Task: estimate the PBEsol result for Ag3In2Sn (P4/mmm).
Answer: E$_{f}$ 0.02 eV atom⁻¹